DFT results

ZrPtPdZn [Imm2] by PET-OMat-S (machine-learned potential) => mean atomic volume 16.8 Å3/atom